Simulation summary

At the PET-MAD-S 1.6 (machine-learned potential) level, Ga3PAs2 [P63mc] shows an orientation-averaged phonon thermal conductivity at 300 K of 30.16 W/(m·K), a phonon thermal conductivity κph in the plane normal to c at 300 K of 33.68 W/(m·K), a c-axis phonon thermal conductivity κph at T = 300 K of 23.12 W/(m·K) and a Tr(κL)/3 at 300 K with zero isotopic mass variance of 30.86 W/(m·K).